DFT results

α-cristobalite SiO2(101) with 4.9 single silanols per nm², band of the O-H stretch of weakly hydrogen-bonded OH bonded to Hf and Si (one mode per cell) at the reacting site after the step O-HfCl3* + H → O-HfCl2* + HCl (earlier: HfCl4 binds at O-H and loses Cl as HCl), 1.6 nm² cell
functional: rev-vdW-DF2
remark: such values missed their lab check in r2SCAN+rVV10; the product may have lower forms
harmonic wavenumber: 3431 cm-1

Si(100)-2×1 saturated with one NH2 and one H per dimer (NH2 groups aligned on one side of the row), band of the Si-N stretch of NH2 bonded to Si (3 modes per cell) at the reacting site after the step N-H* + MoO2Cl2 → N-MoO2Cl* + HCl, 1.2 nm² supercell
functional: r2SCAN+rVV10
remark: the product may have lower forms
harmonic wavenumber (intensity-weighted mean): 808 cm-1
harmonic wavenumber with D in place of H: 761 cm-1

orthorhombic hafnia (space group Pca21, no. 29), carbon–scandium defect pair (C_O–Sc_Hf), charge +3, at a 3-fold site of O, C1 symmetry, local vibrational mode: the highest of 3
functional: PBEsol at r2SCAN's lattice
remark: its lab check passed, but had no case like this
harmonic wavenumber: 1278 cm-1

otherwise clean GaN(10-10), band of the bend of GaH bonded to three N (mixed with the antisymmetric Ga-N stretch of NH bonded to three Ga; skeletal bend at NH bonded to three Ga; one mode per cell) at the reacting site before the step H* + H* → H2(g) (at two bonded surface atoms (Ga-H and N-H)), 1.3 nm² supercell
functional: rev-vdW-DF2
harmonic wavenumber: 618 cm-1

hydroxylated monoclinic ZrO2(001), with 7.5 bridging OH per nm², band of the Zr-O stretch of O bonded to Mo and Zr (one mode per cell) at the reacting site after the step O-H* + MoO2Cl2 → O-MoO2Cl* + HCl, 1.1 nm² cell
functional: PBEsol
remark: such values missed their lab check in r2SCAN+rVV10; the product may have lower forms; less sure, as it couples to atoms that were held
harmonic wavenumber: 403 cm-1

4H-silicon carbide (space group P63mc, no. 186), beryllium–oxygen defect pair (Be_Si–O_i), 4H polytype, charge 0, Cs symmetry, local vibrational mode: the highest of 2, shared by the defect's Be and O
functional: PBEsol at r2SCAN's lattice
harmonic wavenumber (96-site cell, one k-point): 1075 cm-1

β-Si3N4(0001) with 6.0 NH2/nm² and 6.0 NH/nm², band of the bend of NH bonded to Ru and Si (mixed with the bend of CH bonded to two C and Ru; the higher in wavenumber of 2 such; one mode per cell) at the reacting site after the step N-H* + Ru(EtCp)(dmpd) → N-Ru(EtCp)* + Hdmpd (dmpd = 2,4-dimethylpentadienyl), 1.5 nm² supercell
functional: PBEsol
remark: such values missed their lab check in r2SCAN+rVV10; the product may have lower forms
harmonic wavenumber: 996 cm-1

(2×1)-reconstructed Ge(100) surface with each dimer atom capped by a single H, band of the Ge-N stretch of N bonded to two C and Ge (mixed with the motion of the slab's own bonds; the lower in wavenumber of 2 such; one mode per cell) at the reacting site after the step Ge-H* + Hf(NEtMe)4 → Ge-NEtMe* + HfH(NEtMe)3, 1.3 nm² supercell
functional: rev-vdW-DF2
remark: the product may have lower forms
harmonic wavenumber: 329 cm-1

bare (0001)-oriented Ru, band of the rock of CH2 bonded to C and Zn (one mode per cell) at the reacting site before the step ZnEt* → Zn* + Et* (earlier: ZnEt2 dissociates at its bond to Et), 1.0 nm² supercell
functional: rev-vdW-DF2
remark: such values missed their lab check in r2SCAN+rVV10
harmonic wavenumber: 596 cm-1

bare (111)-oriented Ir, band of the symmetric C-H stretch of CH3 bonded to Ir (one mode per cell) at the reacting site after the step Pt(MeCp)Me3 → Pt(MeCp)Me2* + Me*, 1.0 nm² supercell
functional: rev-vdW-DF2
remark: such values missed their lab check in r2SCAN+rVV10; other bonds also changed, which the equation doesn't show; the product may have lower forms
harmonic wavenumber: 2911 cm-1

bare (110)-oriented Mo, band of the symmetric C-H stretch of CH2 bonded to C and Zn (one mode per cell) at the reacting site after the step ZnEt2 → ZnEt* + Et*, 1.1 nm² supercell
functional: rev-vdW-DF2
remark: such values missed their lab check in r2SCAN+rVV10; the product may have lower forms
harmonic wavenumber: 2923 cm-1

amorphous InGaZnO4 surface with 6.9 OH groups per nm², band of the bend of OH bonded to two Zn (one mode per cell) at the reacting site before the step O-HfCl3* + H2O → O-HfCl2(OH)* + HCl (earlier: HfCl4 binds at O-H and loses Cl as HCl), 1.2 nm² supercell
functional: rev-vdW-DF2
remark: such values missed their lab check in r2SCAN+rVV10; one small patch, and a learned potential made the glass; other bonds also changed, which the equation doesn't show
harmonic wavenumber: 791 cm-1

aluminum arsenide, vacancy–hydrogen defect pair (v_As–H_i), charge +2, C3v symmetry, local vibrational mode: the highest of 3, mainly a stretch of Al-H
functional: PBEsol at r2SCAN's lattice
harmonic wavenumber (64-site cell, one k-point): 1412 cm-1

AlN(10-10), clean surface, band of the antisymmetric Al-N stretch of N bonded to three Al and Hf (the 2nd highest in wavenumber of 3 such; one mode per cell) at the reacting site after the step Hf(NMe2)4 → Hf(NMe2)3* + NMe2*, 0.9 nm² supercell
functional: rev-vdW-DF2
remark: the product may have lower forms
harmonic wavenumber: 701 cm-1

bare W(110), gain peak (mostly the C-O stretch of O bonded to C and W; the lower in wavenumber of 2 such) in the infrared difference spectrum (after less before, reacting groups only, field normal to the surface, 20 cm-1 line width) of the step Ru(dmbd)(CO)3 → Ru(dmbd)(CO)2* + CO* (dmbd = 2,3-dimethylbutadiene), 1.1 nm² cell
functional: r2SCAN+rVV10
remark: such values missed their lab check in r2SCAN+rVV10; the product may have lower forms
harmonic wavenumber: 1385 cm-1

MgO (space group Fm-3m), B on Mg's site, charge 0, C3v symmetry, local vibrational mode: the highest of 2
functional: PBEsol at r2SCAN's lattice
remark: its lab check passed, but had no case like this
harmonic wavenumber: 702 cm-1